{"formula": "Co1 Ga1 Mn2", "sg": "Imm2", "xc": "r2SCAN", "shear modulus [GPa]": 77, "Young's modulus [GPa]": 190}
{"formula": "FeIr3", "sg": "P63/mmc", "xc": "r2SCAN", "shear modulus [GPa]": 137, "Young's modulus [GPa]": 358}
{"formula": "Li7Sc8Cu8BeGa6Al", "sg": "R3m", "xc": "PBEsol", "shear modulus [GPa]": 54, "Young's modulus [GPa]": 133}
{"formula": "Ge2 La3 Ru1", "sg": "Pnma", "xc": "r2SCAN", "shear modulus [GPa]": 23, "Young's modulus [GPa]": 61}
{"formula": "Mn1 O4 V1", "sg": "Cm", "xc": "r2SCAN+U", "shear modulus [GPa]": 54, "Young's modulus [GPa]": 137}
{"formula": "zinc-blende indium monobismuthide", "xc": "r2SCAN+rVV10", "shear modulus [GPa]": 17, "Young's modulus [GPa]": 44}
{"formula": "Mn4 Ti5", "sg": "C2/m", "xc": "r2SCAN", "shear modulus [GPa]": 61, "Young's modulus [GPa]": 153}
{"formula": "MnCN2 (manganese(II) carbodiimide)", "sg": "R-3m", "xc": "r2SCAN", "shear modulus [GPa]": 32, "Young's modulus [GPa]": 88}
{"formula": "beta-Cr2N", "sg": "P-31m", "xc": "PBEsol", "shear modulus [GPa]": 155, "Young's modulus [GPa]": 401, "measured": "Young's modulus = 313.8 GPa (hexagonal)"}
{"formula": "As1 Mn1 Ti6", "sg": "Pm-3", "xc": "r2SCAN", "shear modulus [GPa]": 48, "Young's modulus [GPa]": 126}
{"formula": "cubic Th3P4-type trititanium tetranitride", "xc": "r2SCAN", "shear modulus [GPa]": 50.1, "Young's modulus [GPa]": 135}
{"formula": "columbite-type zinc metavanadate", "xc": "r2SCAN+rVV10", "shear modulus [GPa]": 67, "Young's modulus [GPa]": 178}
{"formula": "AlV3S6", "sg": "P-1", "xc": "r2SCAN", "shear modulus [GPa]": 48, "Young's modulus [GPa]": 120}
{"formula": "Ag1 F14 Fe4", "sg": "P2_1/c", "xc": "r2SCAN+U", "shear modulus [GPa]": 14, "Young's modulus [GPa]": 40}
{"formula": "(H3O)Ru3O6(SO4)2", "sg": "R3m", "xc": "r2SCAN+rVV10", "shear modulus [GPa]": 40, "Young's modulus [GPa]": 96}
{"formula": "FeNi", "sg": "Fd-3m", "xc": "PBEsol", "shear modulus [GPa]": 86, "Young's modulus [GPa]": 226}
{"formula": "ordered MgSe0.2S0.8", "sg": "I4/mmm", "xc": "r2SCAN", "shear modulus [GPa]": 55, "Young's modulus [GPa]": 132}
{"formula": "B6 C8 Mg3", "sg": "P2_1/c", "xc": "r2SCAN", "shear modulus [GPa]": 114, "Young's modulus [GPa]": 274}
{"formula": "Co2Mo5N8", "sg": "P2/c", "xc": "r2SCAN", "shear modulus [GPa]": 158, "Young's modulus [GPa]": 396}
{"formula": "Y2PtZrO6", "sg": "C2/m", "xc": "r2SCAN", "shear modulus [GPa]": 70, "Young's modulus [GPa]": 187}
{"formula": "TlGaSe2 (thallium gallium selenide)", "sg": "P4_12_12", "xc": "r2SCAN+rVV10", "shear modulus [GPa]": 9, "Young's modulus [GPa]": 25}
{"formula": "Na2 Nb1 Te5 Ti2", "sg": "Pmm2", "xc": "r2SCAN", "shear modulus [GPa]": 28, "Young's modulus [GPa]": 70}
{"formula": "PO2", "sg": "P21/m", "xc": "r2SCAN+rVV10", "shear modulus [GPa]": 22, "Young's modulus [GPa]": 55}
{"formula": "Mn1 Ru4", "sg": "R-3m", "xc": "r2SCAN", "shear modulus [GPa]": 151, "Young's modulus [GPa]": 380}
{"formula": "NaCuMn3Se4", "sg": "P-43m", "xc": "r2SCAN", "shear modulus [GPa]": 9, "Young's modulus [GPa]": 25}
{"formula": "Li12 Mn1 O7", "sg": "C2", "xc": "r2SCAN+U", "shear modulus [GPa]": 63, "Young's modulus [GPa]": 151}
{"formula": "γ-silver monoiodide", "xc": "r2SCAN+rVV10", "shear modulus [GPa]": 4, "Young's modulus [GPa]": 12, "measured": "AgI (β, P63mc): shear modulus = 4.4 GPa, Young's modulus = 12 GPa"}
{"formula": "ordered Ge0.5Si0.5S2", "sg": "I-4", "xc": "r2SCAN", "shear modulus [GPa]": 19, "Young's modulus [GPa]": 46}
{"formula": "GaV2O5", "sg": "C2/c", "xc": "r2SCAN+U", "shear modulus [GPa]": 73, "Young's modulus [GPa]": 189}
{"formula": "GeS2 (germanium disulphide)", "sg": "I-42d", "xc": "r2SCAN+rVV10", "shear modulus [GPa]": 9, "Young's modulus [GPa]": 24, "measured": "GeS2 (amorphous): shear modulus = 6.06 GPa (glass, listed for glass transition range), Young's modulus = 20 GPa"}
{"formula": "HgTeO2F2", "sg": "Cmcm", "xc": "r2SCAN", "shear modulus [GPa]": 10, "Young's modulus [GPa]": 26}
{"formula": "ordered Sc0.25Al0.75N", "sg": "Pm-3m", "xc": "r2SCAN", "shear modulus [GPa]": 203, "Young's modulus [GPa]": 480}